Calculated properties

According to r²SCAN, tetragonal InZrGeTe (P4/nmm) has a net magnetic moment μ of 0.00 μ_B/atom.